Calculated properties

At the r2SCAN+rVV10 level, the reaction [C5HF6O2]* + MoCl5 → Cl* + [C5HF6O2]MoCl4 at a full inhibitor layer of hexafluoroacetylacetone (enol) (bound by Hhfac + NH2* → C5HO2F6* + NH3; 1.7 per nm²), less one molecule per cell, on a-Si3N4 with 4.3 NH2/nm² and 4.3 NH/nm² (slab cell with a surface area of 1.16 nm²) (remark: one patch of a glass that a learned potential made; other bonds change too; the slab has a lower form) shows a transition-state Mo–O distance (reacting atoms) of 4.62 angstrom, a transition-state Cl–Si distance (reacting atoms) of 2.19 angstrom, a transition-state Mo–Cl distance (reacting atoms) of 2.70 angstrom and a transition-state O–Si distance (reacting atoms) of 2.37 angstrom.
At the r2SCAN+rVV10 level, the reaction [C3H7O]* + Mo(CO)6 → [C3H7O]Mo(CO)5* + CO at a full inhibitor layer of isopropanol (bound by iPrOH + OH* → C3H7O* + H2O; 3.6 per nm²) on amorphous Al2O3 surface bearing 7.2 OH groups per nm² (slab cell with a surface area of 1.11 nm²) (remark: one patch of a glass that a learned potential made; the slab has a lower form) shows a transition-state Mo–O distance (reacting atoms) of 3.05 angstrom and a transition-state Mo–C distance (reacting atoms) of 3.09 angstrom.